First-principles data

1. ZnEt2 adsorbed on bare amorphous Al2O3, coverage 0.90 per nm², intact: r²SCAN+rVV10 (remark: not checked against measurements; one small patch, and a learned potential made the glass; at best metastable, as a reacted form is lower in r2SCAN+rVV10; a bond of the surface opens) ΔE_ads (negative means binding) -1.48 eV
2. (100)-oriented Si0.5Ge0.5 in the 2×1 dimer reconstruction with one chemisorbed H at every dimer atom, surface Ge atom (bonded to H and 2 Ge, and to C of the adsorbate; 0.1 Å above the adsorbate-free surface's top heavy atom) beside reacted C2H2 (inserted into a surface Ge-Si bond), coverage 0.82 per nm²: r²SCAN ΔSCF on r²SCAN+rVV10 geometries (remark: one random arrangement of the alloy; a 3p hole stands in for the 3d one; other products may be lower) BE(Ge 3d5/2) relative to E_vac of the surface prior to adsorption (single-line experimental calibration) 34.04 eV, ΔE_B(Ge 3d5/2) relative to the substrate line 0.41 eV, initial-state component of the Ge 3d5/2 binding energy shift with respect to the substrate line 0.05 eV, core-hole screening contribution to the Ge 3d5/2 BE shift relative to the substrate signal 0.36 eV
3. HF attack on cluster-modeled low-k organosilicate (Si(OH)3-CH3) in water with Si-C bond rupture, 6 further explicit waters, etchant at 1 mol/L, associative path: PBE0-D3(BJ)/SMD//B3LYP-D4 (remark: this method missed its lab check) Gibbs free energy of association of the separated reactants into the reactant complex at 25 °C 14.2 kJ/mol, Gibbs free energy of the first transition state (Si-F bond formation and H transfer) relative to the separated reactants at 25 °C 74.3 kJ/mol, relative Gibbs energy of the intermediate adduct (25 °C, separated reactants taken as zero) 39.1 kJ/mol, Gibbs energy at 25 °C of the second activated complex (Si–C bond scission and 3 hydrogen transfers) taking the separated reactants as zero 168.1 kJ/mol, Gibbs free energy change from the separated reactants to the product complex at 25 °C -78.8 kJ/mol
4. rutile TiO2 (P42/mnm), Ni on Ti's site, charge +2, spin 1, about Cs symmetry, nucleus: O with 1 Ni at 1.87 Å and 2 Ti at 1.92 to 2.09 Å, 2.62 Å from the atom with the most spin: PBEsol on HSE06 geometries (remark: a lower, rearranged state exists; the ground state is unsure; not a gapped ground state in this method) ¹⁷O hyperfine coupling (A_xx + A_yy + A_zz)/3 -2.17 MHz, ¹⁷O anisotropic hfi parameter (A∥ − a)/2 -0.68 MHz, ¹⁷O quadrupole coupling constant -7.00 MHz, ∫(ρ↑ − ρ↓) dV over the atom's Voronoi cell 0.027 electrons
5. TiN (#225), ordered alloy with Ta substituting for 1 of 8 Ti atoms, neutral Ti7TaN8 cell of symmetry Fm-3m, in tension along [100], other stresses relaxed: r2SCAN meta-GGA (remark: not checked against measurements; earlier instabilities weren't tested; the pure host has one before its peak; too small to tell from the k-mesh's error) solute-induced relative change in the host's ideal strength in tension -0.5 %
6. amorphous Si3N4 with 4.3 NH2 and 4.3 NH per nm², C atom (in a molecule with no bond to the surface; bonded to 3 H and C; one of 2 alike) of intact adsorbed iPrOH, coverage 0.86 per nm²: r²SCAN+rVV10 (remark: one small patch, and a learned potential made the glass; the surface is metastable, as it has a lower form) bond length d(C-H) 1.09 Å, carbon–carbon bond length 1.52 Å, height relative to the topmost heavy atom of the surface before adsorption 1.3 Å
7. ZrSiO4 (I41/amd), F on O's site next to interstitial H, charge +1, spin 1/2, about C1 symmetry, nucleus: O with 1 Si at 1.61 Å and 2 Zr at 2.20 to 2.23 Å, 2.2 Å from the atom with the most spin: r²SCAN on HSE06 geometries (remark: this charge is never the stable one) ∫(ρ↑ − ρ↓) dV over the atom's Voronoi cell 0.038 electrons
8. interstitial Ti in amorphous Al2O3, charge +3, mean over cells: DD-PBE0 on r²SCAN geometries (remark: not checked against measurements; a learned potential made the glass; a lower path may be missing) barrier to diffuse 10 Å from its lowest-energy site 4.16 eV